Mg2GeO4 (Pnma) was studied in r2SCAN, where its average Bader volume per Mg atom equals 4.7 Å³, its average Bader volume per Ge atom equals 7.8 Å³ and its average Bader volume per O atom equals 14.7 Å³.
Ba3In2F12 (P4/mbm) was studied in r2SCAN, where its average Bader volume per Ba atom equals 23.0 Å³, its average Bader volume per In atom equals 10.7 Å³ and its average Bader volume per F atom equals 13.7 Å³.